Computed values

We ran rev-vdW-DF2 on O3 adsorbed on Ir(211) precovered with 1.6 (EtCp) per nm² (1.82 nm² cell) (remark: includes a transfer of charge that depends on the cell, and is probably overstated; an adsorbed state may be short-lived; only a state on top of the layer, and a chemisorbed one may have been missed; it may split as it lands) and found that its net charge of the adsorbed species by Bader analysis is -0.52 e, its work function change upon adsorption, ΔΦ is 0.75 eV and its maximum harmonic vibrational wavenumber of the adsorbate is 1023 cm^-1.
We ran rev-vdW-DF2 on NO adsorbed on Rh(111) already carrying 3.0 PF3 adsorbates per square nanometre (slab cell with a surface area of 1.01 nm²) and found that its net charge of the adsorbed species by Bader analysis is -0.46 e, its work function change upon adsorption, ΔΦ is 0.10 eV and its maximum harmonic vibrational wavenumber of the adsorbate is 1488 cm^-1.
When Me-amd adsorbed on Ru(10-15) precovered with 11.8 O per nm² (1.35 nm² cell, Me-amd: N,N'-dimethylacetamidinate) is calculated with rev-vdW-DF2 (remark: the search may have missed a lower arrangement of the layer), the net charge of the adsorbed species by Bader analysis is -0.01 e, the work function change upon adsorption, ΔΦ is -1.43 eV and the maximum harmonic vibrational wavenumber of the adsorbate is 3076 cm^-1.
When Si3H8 adsorbed on Si-terminated tetragonal MoSi2(112) precovered with 1.8 C6H6 per nm² (1.65 nm² cell) is calculated with rev-vdW-DF2, the net charge of the adsorbed species by Bader analysis is -0.03 e, the work function change upon adsorption, ΔΦ is 0.01 eV and the maximum harmonic vibrational wavenumber of the adsorbate is 2151 cm^-1.